Calculated properties

formula & space group & theory & average volume per atom [Å³/atom] \\
\hline
rhodium plutonium fluoride RhPuF6 & No. 148 & r²SCAN & 15 \\
alpha′-Ca(BH4)2 & No. 122 & r²SCAN & 10 \\
scandium iridium silicide Sc2Ir12Si7 & No. 174 & r²SCAN & 15 \\
calcium silicide Ca3Si4 & No. 71 & r²SCAN & 22 \\
Ca2Au6Sn intermetallic & No. 164 & r²SCAN & 22 \\
Rb2K2V2O7 & C2/m & r²SCAN & 19 \\
tantalum vanadium germanide Ta3V2Ge3 & No. 193 & r²SCAN & 15 \\
NbCoRuAl intermetallic & No. 216 & r²SCAN & 14 \\